Formula, Space group, Method, Bulk modulus K [GPa]
zinc metastannate (ZnSnO3), "R32, no. 155", PBEsol+D3(BJ), 173